{"formula": "wurtzite ZnS doped with 4.17% Mg on the cation sites", "case": "fully relaxed, single Zn46Mg2S48 SQS", "xc": "r2SCAN", "remark": "not checked against measurements", "a-axis lattice constant [Å]": 3.816, "lattice constant c [Å]": 6.259}
{"formula": "(Mg, Si)-codoped w-Al0.67Sc0.33N with Mg on 2.08% and Si on 2.08% of cation sites", "case": "fully relaxed, single Al30Sc16SiMgN48 SQS", "xc": "r²SCAN+rVV10", "remark": "not checked against measurements", "a-axis lattice constant [Å]": 3.262, "lattice constant c [Å]": 5.001}